Simulation summary

SiO<sub>2</sub>(101) (α-cristobalite, 4.9 single silanols/nm²), reaction Y-O-H* + ZrCl4 → Y-O-ZrCl3* + HCl (next cycle's ligand exchange; following O-H* + YCp3 → O-Y(C5H5)2* + CpH and then O-Y(C5H5)2* + H2O → O-Y(C5H5)(OH)* + CpH and then O-Y(C5H5)(OH)* + H2O → O-Y(OH)2* + CpH; the grafted Y is bonded to three O and one OH of the surface), 1.63 nm² surface cell | rev-vdW-DF2//r²SCAN+rVV10 (remark: not checked against measurements; a surface group had already gained or lost an atom, unlike in the equation; the starting fragment isn't quite the equation's) | reaction energy (from the separated reactants to the separated products) -0.60 eV | reaction energy (from the separated reactants to the separated products, at the best site found) -0.76 eV | reaction energy (from the separated reactants to the adsorbed products, before desorption) -1.22 eV | desorption energy of the gaseous product 0.63 eV
a-InGaO (In:Ga = 3:1), O atom (bonded to 3 In and 1 Ga; 2.88 Å from the defect) at interstitial H (charge -1; as a hydroxyl; nearest metals In at 2.4 Å, Ga at 2.6 Å, In at 2.6 Å, In at 2.7 Å and In at 2.8 Å) | LAK on r²SCAN geometries (remark: such values missed their lab check; a learned potential made the glass; it may ionize in a larger cell; metals trap two of the electrons, and in HSE06 such forms are almost never as stable as charge +1) | quadrupole coupling C_Q of ¹⁷O -2.50 MHz